We ran GGA-PBE on the (10-10) surface plane of GaSe [P6_3/mmc] (9.8-Å-thick slab) and found that its average distance from each atom to its closest neighbor is 2.696 angstrom, its film thickness t from the outermost nuclear positions is 8.695 angstrom and its minimum distance between any two atoms is 2.659 angstrom. We ran GGA-PBE on the (11-20) surface plane of Sn2Ni2ZrHf [R3m] (4.3-Å-thick slab) and found that its calculated energy gap is 0.28 eV. We ran r2SCAN meta-GGA on TiMgO3 [C2/m] and found that its calculated energy gap is 3.16 eV. In the lab, TiMgO3 (geikielite, R-3) shows a band gap of 3.7 eV. When the (11-20) surface of GaAl3N4 [P3m1] (4.7 Å film) is calculated with PET-OMAD-S (machine-learned potential), the surface formation energy is 2.28 J/m^2. We ran PBE+D3(BJ) on an atomically thin sheet of Ga2In2S3Te [Cm] (1 ML) and found that its formation energy from the elements is -0.47 eV atom⁻¹. When a neutral thallium monovacancy in TlPd5As [P4/mmm] (28-atom supercell) is calculated with revTPSS, the D(E) averaged from about 0.4 eV below to about 0.4 eV above EF is 0.342 states/eV per atom. We ran MACE-MPA-0+D3(BJ) (machine-learned potential) on TiHfSi2O8 [Immm] and found that its energy relative to the composition-weighted average of TiSiO4 and HfSiO4 in their Cmmm forms is 7.881 meV/atom. We ran GGA-PBEsol on the (100) surface plane of orthorhombic RuB2 (5.7-Å-thick slab) and found that its average distance from each atom to its closest neighbor is 1.852 angstrom, its film thickness t from the outermost nuclear positions is 4.112 angstrom and its minimum distance between any two atoms is 1.699 angstrom. We ran GGA-PBEsol on FeCoB [Fmmm] and found that its magnetic moment per atom is 0.91 Bohr magnetons per atom. We ran r2SCAN meta-GGA on AlInAsSb [R3m] and found that its D(E) averaged from about 0.4 eV below to about 0.4 eV above EF is 0.372 states/eV per atom. We ran PBE+D3(BJ) on a neutral selenium monovacancy (3-fold site) in Sb2SeTe2 [P1] (vs. pure elements, 30 atoms/cell) (remark: doubtful: it includes the strain energy of another functional's geometry) and found that its formation enthalpy is 1.77 eV. When Al4GaInB2P8 [Pm] is calculated with GGA-PBE, the ρ_calc is 3.086 g/cm^3, the average distance from each atom to its closest neighbor is 2.214 angstrom, the lattice parameter a is 7.536 angstrom, the unit-cell parameter b is 3.731 angstrom, the lattice constant c is 10.76 angstrom and the conventional-cell β is 90.14 degrees.